First-principles data

We ran HSE06 on In replacing Cd (In_{Cd}) in BeCd4S5 (I-4) (remark: further charges may be stable) and found that its trap level E_t − E_v (+1/0) is 2.56 eV and its trap depth E_c − E_t (+1/0) is 0.03 eV.
We ran HSE06 on Sc on Ge's site in Sc2GeSe4 (Fd-3m) and found that its trap level E_t − E_v (+1/0) is 1.23 eV and its trap depth E_c − E_t (+1/0) is 0.02 eV.
We ran r2SCAN+rVV10 with HSE06 band edges on Li replacing Cd (Li_{Cd}) in Cd3HgS4 (P-43m) and found that its trap level E_t − E_v (+1/-1) is 0.33 eV and its trap depth E_c − E_t (+1/-1) is 1.33 eV.
We ran HSE06 on S on O's site in Sc2(SeO3)3 (P63/m) (site 12i at 0.17 0.75 0.58) (remark: further charges may be stable) and found that its trap level E_t − E_v (+4/+3) is 1.18 eV, its trap depth E_c − E_t (+4/+3) is 4.53 eV, its trap level E_t − E_v (+3/+2) is 1.56 eV, its trap depth E_c − E_t (+3/+2) is 4.15 eV, its trap level E_t − E_v (+2/0) is 1.62 eV and its trap depth E_c − E_t (+2/0) is 4.10 eV.
When a vacant Sn site (Va_{Sn}) in α-tin monoselenide (Pnma) is calculated with r2SCAN+rVV10 with HSE06 band edges, the trap level E_t − E_v (0/-1) is 0.01 eV, the trap level E_t − E_v (-1/-2) is 0.02 eV and the trap depth E_c − E_t (-1/-2) is 1.02 eV.
We ran r2SCAN with HSE06 band edges on S replacing O (S_{O}) in Li5O6Re (C2/m) (on the 4i (0.27, 0, 0.73) site) (remark: further charges may be stable) and found that its trap level E_t − E_v (+4/+2) is 2.14 eV, its trap depth E_c − E_t (+4/+2) is 1.46 eV, its trap level E_t − E_v (+2/0) is 2.33 eV and its trap depth E_c − E_t (+2/0) is 1.27 eV.
We ran HSE06 on F replacing O (F_{O}) in MgN5O2P3Sr (P2_1/c) (4e site (0.28, 0.55, 0.45)) and found that its trap level E_t − E_v (+1/-1) is 2.91 eV and its trap depth E_c − E_t (+1/-1) is 2.70 eV.
When N replacing O (N_{O}) in Ga5O12Sc3 (Ia-3d) is calculated with r2SCAN with HSE06 band edges (remark: further charges may be stable), the trap level E_t − E_v (+3/+2) is 1.06 eV, the trap depth E_c − E_t (+3/+2) is 4.38 eV, the trap level E_t − E_v (+2/+1) is 1.67 eV, the trap depth E_c − E_t (+2/+1) is 3.77 eV, the trap level E_t − E_v (+1/-1) is 2.16 eV and the trap depth E_c − E_t (+1/-1) is 3.29 eV.
When Y replacing Sr (Y_{Sr}) in strontium lanthanum gallate (I4mm) is calculated with HSE06 (remark: further charges may be stable), the trap level E_t − E_v (+1/0) is 4.77 eV and the trap depth E_c − E_t (+1/0) is 0.01 eV.
We ran HSE06 on a vacant O site (Va_{O}) in Ba3O6Y2 (I4/mmm) (8g (0, 0.5, 0.08)) (remark: further charges may be stable) and found that its trap level E_t − E_v (+2/+1) is 2.93 eV, its trap depth E_c − E_t (+2/+1) is 1.06 eV, its trap level E_t − E_v (+1/0) is 3.63 eV and its trap depth E_c − E_t (+1/0) is 0.36 eV.
When a native Be interstitial (Be_{i}) in BeHgSe2 (Pna2_1) is calculated with HSE06 (remark: further charges may be stable), the trap level E_t − E_v (+2/+1) is 1.57 eV, the trap depth E_c − E_t (+2/+1) is 0.34 eV, the trap level E_t − E_v (+1/0) is 1.63 eV and the trap depth E_c − E_t (+1/0) is 0.28 eV.
When Li on Zn's site in Cd2ZnS3 (Imm2) is calculated with HSE06 (remark: further charges may be stable), the trap level E_t − E_v (+1/-1) is 0.35 eV and the trap depth E_c − E_t (+1/-1) is 2.01 eV.